## bare Cu(100) slab, reaction Ru(EtCp)2 → Ru(EtCp)* + EtCp* (Ru(EtCp)2 = bis(ethylcyclopentadienyl)ruthenium), 1.01 nm² cell
r2SCAN+rVV10 results
remark: this method missed its lab check on barriers
transition-state energy (relative to the separated reactants): 0.61 eV